{"formula": "polar orthorhombic hafnium dioxide", "sg": "Pca21", "case": "C_O center, on the O site with 4 Hf neighbours at a mean 2.18 Å, net spin 0 μB at charge +2 and 1 μB at charge +1, in a metastable form at charge +2", "xc": "r2SCAN", "remark": "such values missed their lab check", "reorganization energy in charge state +2, from the optimized geometry of charge state +1 [eV]": 1.23, "Huang–Rhys factor S for relaxation in charge state +2 from the geometry of charge state +1": 38, "effective phonon frequency ħΩ for charge state +2 in the +2/+1 configuration coordinate diagram [meV]": 27, "reorganization energy in charge state +1, from the optimized geometry of charge state +2 [eV]": 1.34, "Huang–Rhys factor S for relaxation in charge state +1 from the geometry of charge state +2": 40, "effective phonon frequency ħΩ for charge state +1 in the +2/+1 configuration coordinate diagram [meV]": 29}
{"formula": "4H-carborundum", "sg": "P63mc", "case": "nearest-neighbor V_C–H_i pair, on the quasi-cubic site of C, net spin 1 μB at charge +2 and 0 μB at charge +1, in a metastable form at charge +2", "xc": "HISS", "remark": "one charge is never the lowest (negative U); such values missed their lab check", "reorganization energy in charge state +2, from the optimized geometry of charge state +1 [eV]": 0.99, "reorganization energy in charge state +1, from the optimized geometry of charge state +2 [eV]": 0.80}